Computed values

Within rev-vdW-DF2, N2H4 adsorbed on Ru(10-15) precovered with 2.4 Me-amd per nm² (1.69 nm² cell, Me-amd: N,N'-dimethylacetamidinate) (remark: this method missed its lab check on clean surfaces; the clean surface's cell may differ in width) is found to have a change in adsorption energy from the clean surface (positive if weaker) of 0.59 eV.